r2SCAN+rVV10 predicts that tetragonal KBa4Bi3O (space group I4/mcm, No. 140) has an average electron effective mass of 0.77 m0.